Simulation summary

Formula  Space group  System  Functional  Remark  Result
zinc-blende BP  F-43m  Si on B's site, in the growth that favours it most, with chemical potentials relative to the elements of -0.25 eV for Si and -0.85 eV for B  r2SCAN with HSE06 band edges  not checked against measurements  charge-state +1 formation energy (EF at the VB maximum) 0.43 eV; midgap formation energy 1.41 eV
α-Al2O3  -  phosphorus dopant on an oxygen site (PO), Δμi = 0 for all elements, relative to the elemental phases  HSE06  an unsure finite-size correction; not checked against measurements  charge-state +7 formation energy (EF at the VB maximum) -6.57 eV
GaP  -  hafnium dopant on a gallium site (HfGa), growth conditions chosen to minimise the dopant's formation energy, chemical potentials of -1.82 eV (Hf) and 0 eV (Ga) referenced to the elements  r2SCAN with HSE06 band edges  not checked against measurements  charge-state +1 formation energy (EF at the VB maximum) 1.34 eV; charge-state -1 formation energy (EF at the VB maximum) 4.90 eV; midgap formation energy 2.47 eV
rhombohedral YOF  R-3m  arsenic in an interstitial position (As_i), at the chemical-potential limit giving the lowest formation energy, Δμ(As) = 0 eV (elemental reference)  r2SCAN with HSE06 band edges  a lower state may be missing; an unsure finite-size correction; not checked against measurements  charge-state +4 formation energy (EF at the VB maximum) -3.99 eV
cubic C  Fd-3m  aluminum in an interstitial position (Al_i), Δμi = 0 for all elements, relative to the elemental phases  HSE06  a lower state may be missing; not checked against measurements  charge-state +3 formation energy (EF at the VB maximum) 13.51 eV; charge-state +2 formation energy (EF at the VB maximum) 14.15 eV; charge-state +1 formation energy (EF at the VB maximum) 15.73 eV; charge-state 0 formation energy (EF at the VB maximum) 17.70 eV
ferroelectric NbLiO3  -  molybdenum in an interstitial position (Mo_i), at the chemical-potential limit giving the lowest formation energy, Δμ(Mo) = 0 eV (elemental reference)  r2SCAN with HSE06 band edges  a lower state may be missing; the guest may have taken a host atom's site; not checked against measurements  charge-state +3 formation energy (EF at the VB maximum) -9.25 eV
4H-SiC  P6_3mc  iron in an interstitial position (Fe_i), Δμi = 0 for all elements, relative to the elemental phases  HSE06  a lower state may be missing; a hybrid suits this metal reservoir poorly; not checked against measurements  charge-state -2 formation energy (EF at the VB maximum) 10.96 eV
C-type Sc2O3  -  silicon dopant on a scandium site (SiSc), Wyckoff 24d, CN = 6 (O), d_avg = 2.12 Å, optimal growth conditions for incorporation, μ_Si = μ_Si(element) + (0 eV), μ_Sc = μ_Sc(element) + (-2.7 eV)  r2SCAN with HSE06 band edges  not checked against measurements  charge-state +1 formation energy (EF at the VB maximum) -2.26 eV; charge-state -1 formation energy (EF at the VB maximum) 7.63 eV; midgap formation energy 0.59 eV
Pb2ZrTiO6  R3m  W on Pb's site, on the 3a site with 9 O neighbours at a mean 2.77 Å, in the growth that favours it most, with chemical potentials relative to the elements of -2.56 eV for W and 0 eV for Pb  r2SCAN with HSE06 band edges  not checked against measurements  charge-state +4 formation energy (EF at the VB maximum) -5.38 eV; charge-state +3 formation energy (EF at the VB maximum) -3.01 eV; charge-state +2 formation energy (EF at the VB maximum) -0.49 eV; charge-state +1 formation energy (EF at the VB maximum) 2.48 eV; charge-state 0 formation energy (EF at the VB maximum) 5.24 eV; charge-state -1 formation energy (EF at the VB maximum) 8.46 eV
tetragonal perovskite TiBaO3  -  carbon in an interstitial position (C_i), at the chemical-potential limit giving the lowest formation energy, Δμ(C) = 0 eV (elemental reference)  r2SCAN with HSE06 band edges  the perfect host is probably unstable at 0 K; a lower state may be missing; not checked against measurements  charge-state +4 formation energy (EF at the VB maximum) -5.50 eV; charge-state +3 formation energy (EF at the VB maximum) -2.56 eV; charge-state +2 formation energy (EF at the VB maximum) -0.10 eV; charge-state +1 formation energy (EF at the VB maximum) 3.09 eV; charge-state 0 formation energy (EF at the VB maximum) 5.31 eV; charge-state -1 formation energy (EF at the VB maximum) 8.19 eV
baddeleyite (ZrO2)  -  rhenium dopant on a zirconium site (ReZr), Δμi = 0 for all elements, relative to the elemental phases  HSE06  a hybrid suits this metal reservoir poorly; not checked against measurements  charge-state -1 formation energy (EF at the VB maximum) 12.29 eV
3R-MoS2  R3m  interstitial Cu, in the growth that favours it most, with chemical potentials relative to the elements of 0 eV for Cu  r2SCAN+rVV10 with HSE06 band edges + a hydrogenic model with r2SCAN's band mass  a lower state may be missing; not checked against measurements  charge-state 0 formation energy (EF at the VB maximum) 1.55 eV
o-HfO2  Pca2_1  chromium in an interstitial position (Cr_i), at the chemical-potential limit giving the lowest formation energy, Δμ(Cr) = 0 eV (elemental reference)  r2SCAN with HSE06 band edges  a lower state may be missing; an unsure finite-size correction; not checked against measurements  charge-state +5 formation energy (EF at the VB maximum) -8.22 eV; charge-state +4 formation energy (EF at the VB maximum) -7.74 eV
ScAl7N8  Cm  interstitial As, an ordered alloy, with the pure elements as reservoirs  HSE06  a lower state may be missing; an unsure finite-size correction; not checked against measurements  charge-state +5 formation energy (EF at the VB maximum) -2.13 eV
AlSb  -  chromium in an interstitial position (Cr_i), at the chemical-potential limit giving the lowest formation energy, Δμ(Cr) = -0.13 eV (elemental reference)  r2SCAN+rVV10 with HSE06 band edges  a lower state may be missing; the defect may not keep this charge in a larger cell; not checked against measurements  charge-state +3 formation energy (EF at the VB maximum) 1.71 eV; charge-state -2 formation energy (EF at the VB maximum) 6.29 eV
γ-InSe  -  copper in an interstitial position (Cu_i), at the chemical-potential limit giving the lowest formation energy, Δμ(Cu) = 0 eV (elemental reference)  r2SCAN+rVV10 with HSE06 band edges + a hydrogenic model with r2SCAN's band mass  a lower state may be missing; not checked against measurements  charge-state 0 formation energy (EF at the VB maximum) 1.55 eV
corundum-type Ga2O3  -  nickel dopant on a gallium site (NiGa), Δμi = 0 for all elements, relative to the elemental phases  HSE06  a hybrid suits this metal reservoir poorly; not checked against measurements  charge-state -1 formation energy (EF at the VB maximum) 4.46 eV
alpha-AlF3  -  tantalum in an interstitial position (Ta_i), at the chemical-potential limit giving the lowest formation energy, Δμ(Ta) = 0 eV (elemental reference)  r2SCAN with HSE06 band edges  a lower state may be missing; not checked against measurements  charge-state +1 formation energy (EF at the VB maximum) 1.38 eV; charge-state 0 formation energy (EF at the VB maximum) 9.62 eV; charge-state -1 formation energy (EF at the VB maximum) 18.89 eV; charge-state -2 formation energy (EF at the VB maximum) 28.17 eV
orthorhombic ZrHfO4  Cmmm  tungsten in an interstitial position (W_i), at the chemical-potential limit giving the lowest formation energy, Δμ(W) = 0 eV (elemental reference)  r2SCAN with HSE06 band edges  a lower state may be missing; not checked against measurements  charge-state +3 formation energy (EF at the VB maximum) -5.23 eV; charge-state +2 formation energy (EF at the VB maximum) -2.13 eV; charge-state +1 formation energy (EF at the VB maximum) 1.44 eV; charge-state 0 formation energy (EF at the VB maximum) 5.36 eV; charge-state -1 formation energy (EF at the VB maximum) 10.12 eV; charge-state -2 formation energy (EF at the VB maximum) 14.70 eV
alpha-Si3N4  -  gold in an interstitial position (Au_i), at the chemical-potential limit giving the lowest formation energy, Δμ(Au) = 0 eV (elemental reference)  r2SCAN with HSE06 band edges  a lower state may be missing; not checked against measurements  charge-state +1 formation energy (EF at the VB maximum) 1.00 eV; charge-state 0 formation energy (EF at the VB maximum) 4.56 eV; charge-state -1 formation energy (EF at the VB maximum) 8.43 eV; charge-state -2 formation energy (EF at the VB maximum) 14.58 eV; charge-state -3 formation energy (EF at the VB maximum) 20.34 eV; midgap formation energy 4.07 eV
bixbyite In2O3  -  bismuth dopant on an indium site (BiIn), Wyckoff 24d, CN = 6 (O), d_avg = 2.19 Å, optimal growth conditions for incorporation, μ_Bi = μ_Bi(element) + (-1.56 eV), μ_In = μ_In(element) + (-2.98 eV)  r2SCAN with HSE06 band edges  not checked against measurements  charge-state +2 formation energy (EF at the VB maximum) -2.91 eV; charge-state +1 formation energy (EF at the VB maximum) -1.34 eV; charge-state 0 formation energy (EF at the VB maximum) 0.51 eV; midgap formation energy -0.31 eV
ZnTe  F-43m  interstitial Cl, in the growth that favours it most, with chemical potentials relative to the elements of -1.6 eV for Cl  r2SCAN+rVV10 with HSE06 band edges  a lower state may be missing; not checked against measurements  charge-state +1 formation energy (EF at the VB maximum) 1.60 eV; charge-state -1 formation energy (EF at the VB maximum) 3.36 eV; midgap formation energy 2.20 eV
diamond cubic Si  Fd-3m  W on Si's site, in the growth that favours it most, with chemical potentials relative to the elements of -0.93 eV for W and 0 eV for Si  r2SCAN with HSE06 band edges  the defect may not keep this charge in a larger cell; not checked against measurements  charge-state -2 formation energy (EF at the VB maximum) 7.13 eV
monoclinic Al7BN8  Cm  germanium dopant on a boron site (GeB), atomically ordered alloy, growth limit most favourable to defect formation, germanium and boron chemical potentials of 0 and -1.72 eV, respectively, measured from the elements  r2SCAN with HSE06 band edges  the host itself is unstable; the chemical potentials are unsure; not checked against measurements  charge-state +1 formation energy (EF at the VB maximum) -4.02 eV; charge-state -1 formation energy (EF at the VB maximum) 4.00 eV; midgap formation energy -1.48 eV